harmonic transition-state theory on rev-vdW-DF2 predicts that the reaction Sc(cyclo[CCHCHCHCH])(Me-amd)(Cp)* → Sc(Me-amd)(Cp)* + cyclo[CCHCHCHCH]* on Al/Sc-terminated Al3Sc(111) (Me-amd: N,N'-dimethylacetamidinate) (remark: this method missed its lab check on barriers; an adsorbate's ring lies on the surface, and has nearly left its metal) has a log10 of the forward rate constant in s⁻¹ at 200 °C of 6.8, a log10 of the forward rate constant in s⁻¹ at 300 °C of 7.8 and a log10 of the forward rate constant in s⁻¹ at 400 °C of 8.4.
r²SCAN ΔSCF on HSE06 geometries gives a Si atom (bonded to 3 O at 1.63 to 1.66 Å and 1 Si at 2.47 Å; 1.4 Å from the defect's centre; 5.7 Å into the amorphous SiO2 from the interface) at an O vacancy (charge 0; 4.9 Å into the amorphous SiO2 from the interface) in a stack of monoclinic HfO2(001) on amorphous SiO2 (remark: atoms' shifts narrowly missed their lab check; one small model of the interface; the frozen core made Si's shifts 12% too large in test molecules) a silicon 2p binding energy minus its average over the interior of the amorphous SiO2 lacking the defect of -0.48 eV.